DFT results

With r2SCAN, we obtain for Ag2InF6 [P21/c] a log moment slope with log volume of -0.06 and a hydrostatic bulk modulus of 22.8 GPa.